optB88-vdW predicts that RhRu [No. 221] has an electronic density of states near the Fermi level (within about 0.2 eV) of 2.043 states/eV per atom, a mean Fermi speed of 3.068 10⁵ m/s, a spin polarisation near the Fermi level of -19.12 % and a largest atomic spin magnetic moment of 0.434 μ_B.
TPSS gives CaMgAu2Sn [No. 119] (fixed SrMgAu2Sn cell) an electronic density of states near the Fermi level (within about 0.2 eV) of 0.520 states/eV per atom.
HSE06 gives PdNi2AgSn2 [No. 65] (+2.4% (100) biaxial strain, out-of-plane dimension fixed) an electronic density of states near the Fermi level (within about 0.2 eV) of 0.427 states/eV per atom, an energy relative to the unstrained structure of 15.15 meV/atom and an average of the two in-plane principal stresses (tension taken as positive) of 5.279 GPa.
WC predicts that LaSi2 [P63mc] has an electronic density of states near the Fermi level (within about 0.2 eV) of 0.563 states/eV per atom.